HSE predicts that a N_3≡As configuration, As substituting for the dangling-bond Si, near the interface of Si3N4 on the polar GaN faces (1.0 Å into the amorphous Si3N4 from interface 2, the N face, (000-1), of GaN against Si3N4) (remark: one site in one model; one charge is only metastable; includes a wider rearrangement of the stack; this method missed its lab check) has a Fermi level position above the GaN VBM where the stable charge state changes between 0 and -2 of 3.35 eV and a Fermi level position above the GaN VBM where the stable charge state changes between -1 and -2 of 3.33 eV. TASK predicts that a gallium vacancy near the interface of Al2SiO5 with the (0001) surface of GaN (0.8 Å into the GaN from interface 1, the Ga face, (0001), of GaN against Al2SiO5, at a site bonded to 3 N + 1 O) (remark: one site in one model; the defect moves or rebonds away from this site; includes a wider rearrangement of the stack; not converged with the cell's size; the same calculation in HSE06 missed its lab check) has a Fermi level position above the GaN VBM where the stable charge state changes between +3 and +1 of 1.02 eV. r²SCAN predicts that near-interfacial oxygen vacancy in the HfO2/GaN(0001) system (0.8 Å into the amorphous HfO2 from interface 1, the Ga face, (0001), of GaN against HfO2) (remark: one site in one model; one charge is only metastable; includes a wider rearrangement of the stack; the same calculation in HSE06 missed its lab check) has a Fermi level position above the GaN VBM where the stable charge state changes between 0 and -1 of 3.64 eV. TASK predicts that a Ga vacancy holding 3 added H near the Al2O3-on-GaN(0001) interface (0.8 Å into the GaN from interface 1, the Ga face, (0001), of GaN against Al2O3) (remark: one site in one model; one charge is only metastable; includes a wider rearrangement of the stack; the same calculation in HSE06 missed its lab check) has a Fermi level position above the GaN VBM where the stable charge state changes between +2 and +1 of -1.81 eV. HSE gives an Al vacancy near the interface of Al0.25Ga0.75N strained in-plane to the GaN(0001) lattice (6.1 Å into the Al0.25Ga0.75N from interface 2, the N face, (000-1), of GaN against Al0.25Ga0.75N, at a site bonded to 4 N) (remark: one site in one model; a metastable level; a broken-symmetry spin state; this method missed its lab check) a Fermi level position above the GaN VBM where the stable charge state changes between +1 and 0 of 0.64 eV, a (+1/0) charge transition level below the CBM of GaN of 2.57 eV, a Fermi level position above the Al0.25Ga0.75N VBM where the stable charge state changes between +1 and 0 of 0.91 eV and a (+1/0) charge transition level below the CBM of Al0.25Ga0.75N of 2.81 eV. HSE gives an O vacancy plus H close to the interface between SiO2 and the (1-100) face of GaN (0.7 Å into the amorphous SiO2 from interface 1) (remark: one site in one model; the passivant doesn't stay bonded at the defect; this method missed its lab check) a Fermi level position above the GaN VBM where the stable charge state changes between +3 and +1 of 0.51 eV. TASK gives near-interface Ga vacancy in a pseudomorphic Al0.5Ga0.5N/GaN(0001) heterostructure (4.1 Å into the Al0.5Ga0.5N from interface 1, the Ga face, (0001), of GaN against Al0.5Ga0.5N, at a site bonded to 4 N) (remark: one site in one model; one charge is only metastable; a broken-symmetry spin state; the same calculation in HSE06 missed its lab check) a Fermi level position above the GaN VBM where the stable charge state changes between +1 and 0 of -0.01 eV.